{"compound": "orthorhombic Zn3TaNb2F18", "space_group": "Immm", "method": "r²SCAN", "ΔE_mix vs. Fm-3m ZnNbF6 and Fm-3m ZnTaF6 [meV per atom]": -7.488}